Simulation summary

With scalar-relativistic ωB97M-V, we obtain for a free pair of neutral sulfur and bismuth atoms (lowest-energy state found, zero impact parameter, as a function of c.m. collision energy) (remark: not checked against measurements) a distance of closest approach (at 300 eV) of 0.863 Å, a distance of closest approach (at 1000 eV) of 0.619 Å and a distance of closest approach (at 3000 eV) of 0.4302 Å.

With ωB97M-V//ωB97X-D3(BJ), we obtain for gaseous Ta(O)H (name: hydridooxotantalum) (remark: not checked against measurements; a ground state's spin is unsure) a vertical ionization energy of 7.85 eV, an adiabatic ionization energy of 7.74 eV, a vertical electron affinity of 1.32 eV and an adiabatic electron affinity of 1.37 eV.

With r²SCAN, we obtain for O diffusion in bulk fcc Al (remark: this method missed its lab check) a migration barrier of the interstitial O of 1.24 eV.

With r2SCAN + dilute-defect thermodynamics, we obtain for Si on Ru's site in Ru2Si in Pnma (site of multiplicity 4 and symmetry .m., lowest such form found) (remark: not checked against measurements) an effective (Arrhenius) formation energy at 300 °C (stoichiometric crystal) of 1.06 eV, an effective (Arrhenius) formation energy at 300 °C (0.2 at.% excess Ru) of 2.12 eV and an effective (Arrhenius) formation energy at 300 °C (0.2 at.% excess Si) of -0.01 eV.

With r2SCAN + Boltzmann transport with electron-phonon scattering, we obtain for NiCuSb2 in P-3m1 (remark: this method missed its lab check on Hall coefficients for a constant mean free path; may not be converged) an ordinary weak-field Hall coefficient at 295 K (negative if electron-like) (field along a) of -0.038 ×10⁻¹⁰ m³/C, an ordinary weak-field Hall coefficient at 295 K (negative if electron-like) (field along c) of -0.199 ×10⁻¹⁰ m³/C, an ordinary weak-field Hall coefficient at 295 K (negative if electron-like) (averaged over directions) of -0.092 ×10⁻¹⁰ m³/C and a phonon-limited Hall mobility at 295 K (from the means over directions) of 1.0 cm²/(V s).

Calculations on NO adlayer on the Mo(321) surface (supercell area of 1.11 nm²) with rev-vdW-DF2 (remark: at best metastable in rev-vdW-DF2) yield a work function (0.9 per nm²) of 4.65 eV, a mean Bader charge per adsorbate (0.9 per nm²) of -1.45 e, a work function (3.6 per nm²) of 5.33 eV and a mean Bader charge per adsorbate (3.6 per nm²) of -1.32 e.

With rev-vdW-DF2, we obtain for the band of the bend of NH bonded to three Ti (the 2nd highest in wavenumber of 3 such; 10 modes per cell) on TiN(111), with a full layer of NH in the places of the next N (0.9 nm² cell) (remark: such values missed their lab check in r2SCAN+rVV10; an idealized termination; less sure, as it couples to atoms that were held) a harmonic wavenumber (intensity-weighted mean) of 625 cm-1.

Calculations on interstitial H in amorphous InGaZnO4 (cooled at 3 K/ps) (168-atom sample no. 6) with r2SCAN + transition-state theory (remark: a learned potential made the glass; the activation energy is too high, to judge by measurements) yield a log10 of the defect's diffusivity in cm²/s (charge +1, at 100 °C) of -20.4, a log10 of the defect's diffusivity in cm²/s (charge +1, at 200 °C) of -16.1, a log10 of the defect's diffusivity in cm²/s (charge +1, at 300 °C) of -13.4 and a log10 of the defect's diffusivity in cm²/s (charge +1, at 400 °C) of -11.5.

With HSE06, we obtain for a substitutional Si impurity at the Hf site (Si_Hf) in HfZrO4 in Pc (polar orthorhombic phase, Hf and Zr in alternate (001) planes, charge +1, spin 1/2, about C1 symmetry, nucleus: O with 1 Hf at 2.04 Å, 1 Zr at 2.14 Å and 1 O at 2.31 Å, with the most spin) an isotropic ¹⁷O hyperfine coupling a of -43.7 MHz, an axial ¹⁷O hyperfine coupling b (A∥ = a + 2b) of -111 MHz, a quadrupole coupling eQVzz/h of ¹⁷O of -12.1 MHz, a field-gradient asymmetry η of 0.30, a net spin on the atom (in its Voronoi cell) of 0.722 electrons and a net s spin on the atom (in its PAW sphere) of 0.011 electrons.

Calculations on the reaction Ru(dmbd)(CO)2* + H2 → RuH(CO)2(dmbd·H)* on amorphous Si3N4 with 4.3 NH2 and 4.3 NH per nm², carrying the product of Ru(dmbd)(CO)3 → Ru(dmbd)(CO)2* + CO (1.16 nm² cell, gas at 10 Pa) with transition-state theory on optB88-vdW//r2SCAN+rVV10 (remark: not checked against measurements; a higher saddle may lie on the way; its edge-sharing tetrahedra may be unusually reactive; one patch of a glass that a learned potential made; the product can fall back, so it assumes a further step that takes 1 s; the slab has a lower form) yield a log10 of the net rate per site in s⁻¹, ignoring competing reactions (150 °C) of -14.2, a log10 of the net rate per site in s⁻¹, ignoring competing reactions (250 °C) of -13.5, a log10 of the net rate per site in s⁻¹, ignoring competing reactions (350 °C) of -13.1 and a log10 of the net rate per site in s⁻¹, ignoring competing reactions (450 °C) of -12.8.

Calculations on a surface Ru atom (bonded to 9 Ru, and to F of the adsorbate; 1.2 Å below the adsorbate-free surface's top heavy atom) beside adsorbed atomic F on 0.25 ML O(hcp)/Ru(0001)-(2×2) (surface concentration Γ = 0.99 nm⁻²) with r2SCAN ΔSCF on r2SCAN+rVV10 geometries (remark: its lab check passed, but had no case like this) yield a core-level Ru 3d5/2 binding energy (from the Fermi level, calibrated to one measured line) of 280.02 eV, a core-level Ru 3d5/2 binding-energy shift (relative to the substrate's own line) of 0.03 eV, an initial-state part of the Ru 3d5/2 shift (relative to the substrate's own line) of 0.12 eV and a final-state (screening) part of the Ru 3d5/2 shift (relative to the substrate's own line) of -0.09 eV.

With LDA, we obtain for perovskite-type SrTiO3 ((111) film coherently strained to SrVO3, space group P-1) (remark: not checked against measurements) a calculated band gap of 2.00 eV.

With r2SCAN-D4/SMD//B3LYP-D4, we obtain for the cleavage of the Si–Si bond in the Si cluster model Si(SiH3)2(OH)-SiH3 by aqueous HF2⁻ (6 additional explicit water molecules, 1 M etchant, associative mechanism) (remark: this method missed its lab check) a Gibbs energy of the reactant complex relative to the separated reactants (25 °C) of 17.2 kJ/mol, a Gibbs energy of the first transition state relative to the separated reactants (Si-F forms, 25 °C) of 61.8 kJ/mol, a Gibbs energy of the intermediate relative to the separated reactants (adduct, 25 °C) of 48.8 kJ/mol, a Gibbs energy of the second transition state relative to the separated reactants (Si-Si breaks and H transfer, 25 °C) of 87.1 kJ/mol and a Gibbs energy of the product complex relative to the separated reactants (25 °C) of -69.9 kJ/mol.

Calculations on gaseous [Sn(OH)2]2 with PBE0-D3(BJ) yield a shortest Sn-O distance (centre to ligand) of 2.008 Å, a longest Sn-O distance (centre to ligand) of 2.188 Å, an intrinsic atomic orbital charge on the central Sn of 0.95 e, a Bader charge on the central Sn of 1.35 e and a distance between the two central atoms of 3.257 Å.

Calculations on an O atom (bonded to 1 Hf at 1.93 Å, 1 Ti at 2.00 Å and 1 La at 2.18 Å; bonded to the added La; 1.9 Å into the monoclinic HfO2(010) from the electrode's outer plane) at La on Hf's site (2.8 Å into the monoclinic HfO2(010) from the electrode's outer plane) in a stack of TiN(001)/monoclinic HfO2(010)/TiN(001) capacitor with LAK ΔSCF on r2SCAN geometries (remark: atoms' shifts narrowly missed their lab check; one small model of the interface; the stack has a lower, rebuilt form; the shift's zero is unsure by a few tenths of an eV) yield a core-level O 1s binding-energy shift (relative to the mean line 3 to 5.5 Å from the metal in the monoclinic HfO2(010) without the defect) of -1.03 eV.

With HSE06, we obtain for LaMgGa in P-62m (crystal structure from r2SCAN) (remark: its Fermi surface is small, so slight doping could change this greatly) a product ρλ of resistivity and mean free path (constant mean free path, along a) of 280 ×10⁻¹⁶ Ω m², a product ρλ of resistivity and mean free path (constant mean free path, along c) of 111 ×10⁻¹⁶ Ω m² and a product ρλ of resistivity and mean free path (constant mean free path, from the conductivity's mean over directions) of 186 ×10⁻¹⁶ Ω m².